formula & system & method & ground-state QTAIM charge of Si [e] & Bader charge on Si in the core-hole state, including the charge of the hole [e] \\
\hline
H-terminated Si(110) (one H per top-layer Si atom) & surface Si atom (bonded to 4 Si; 1.9 Å below the surface's top heavy atom; one of 12 alike) & r2SCAN on r2SCAN+rVV10 geometries & 0.04 & -1.53 \\